Simulation summary

Within mBJ, layered LiRhO2 is found to have a mean electron mass of 1.39 electron masses. Within PBEsol, NbRuRhAl [P4mm] is found to have a volume of 14.3 Å³ per atom. K [Im-3m] (+2% uniaxial strain along [110]) was studied in MACE-MPA-0 (machine-learned potential), where its energy relative to the unstrained cell equals 0.335 meV/atom and its uniaxial stress, positive in tension equals 0.074 GPa. When SiC (P63mc) is measured, the band gap is 3.05 eV (6H, 298 K). Within GW (G₀W₀@PBE), moissanite-6H (SiC) is found to have a calculated band gap of 2.91 eV.